4H-SiC [P6₃mc], As–Mg defect pair (AsSi–MgSi), 4H polytype, charge +1, spin 1, on the hexagonal site of Si and the quasi-cubic site of Si, about Cs symmetry, nucleus: C with 4 Si at 1.88 to 1.89 Å, 2.88 Å from the atom with the most spin, mean of 2 alike
functional: r2SCAN on HSE06 geometries
local spin population from Voronoi analysis: 0.062 electrons

monoclinic HfO₂, Ca–Ta defect pair (CaHf–TaHf), charge 0, spin 1/2, about C1 symmetry, nucleus: Ta with 7 O at 1.87 to 2.24 Å, part of the defect, 3.85 Å from the atom with the most spin
functional: PBEsol on HSE06 geometries
remark: this charge is never the stable one
local spin population from Voronoi analysis: -0.001 electrons

ordered Hf₀.₅Zr₀.₅O₂ [Pc], Ga–Ta defect pair (GaHf–TaHf), polar orthorhombic phase, Hf and Zr in alternate (001) planes, charge -1, spin 1/2, about C1 symmetry, nucleus: Hf with 7 O at 2.04 to 2.26 Å, 3.77 Å from the atom with the most spin
functional: DFT-HSE06
local spin population from Voronoi analysis: 0.005 electrons
atomic d spin population ρd (PAW sphere): 0.004 electrons

c-Si, Au–Sn defect pair (AuSi–SnSi), charge 0, spin 1/2, about Cs symmetry, nucleus: Si with 3 Si at 2.32 to 2.37 Å and 1 Au at 2.40 Å, with the most spin, mean of 2 alike
functional: DFT-HSE06
local spin population from Voronoi analysis: 0.196 electrons
local s-channel spin population (PAW-sphere projection): 0.011 electrons
local p-channel spin population (PAW-sphere projection): 0.075 electrons
atomic d spin population ρd (PAW sphere): 0.001 electrons